Q: What does SevenNet-0 (machine-learned potential) give for BaCuCrTeS2 in P21/m?
A: The E_form is -0.91 eV atom⁻¹.

Task: estimate the DFT (LDA) result for trigonal Li₂TeF₆ in P3̄1m, #162 (remark: doubtful: it includes the strain energy of another functional's geometry).
Answer: E_form -2.70 eV atom⁻¹

Q: What does DFT-PBEsol give for tetragonal ordered BaMnAl₀.₅In₂.₅ in I4/mmm, #139 (remark: not the ground state)?
A: The E_form is -0.15 eV atom⁻¹.

Q: What does r2SCAN+SOC give for hexagonal SnNb₄C₂S in P6̄m2, #187 (remark: doubtful: it includes the strain energy of another functional's geometry)?
A: The E_form is -0.76 eV atom⁻¹.

Task: estimate the DFT-HSE06 result for monoclinic BaCa₂La₃Ge₃Sn₃ in C2, #5 (remark: doubtful: it includes the strain energy of another functional's geometry).
Answer: E_form -0.74 eV atom⁻¹

Q: What does DFT (LDA) give for monoclinic magnesium silver indium selenide MgAgInSe₃ in Cm, #8 (remark: doubtful: it includes the strain energy of another functional's geometry)?
A: The E_form is -0.61 eV atom⁻¹.

Task: estimate the DFT-PBEsol result for UAu2Al2 in Cmme (remark: not the ground state).
Answer: E_form -0.27 eV atom⁻¹

Q: What does DFT-PBEsol give for tetragonal ytterbium ruthenium silicide YbRu₂Si₂ in I4/mmm, #139?
A: The E_form is -0.81 eV atom⁻¹.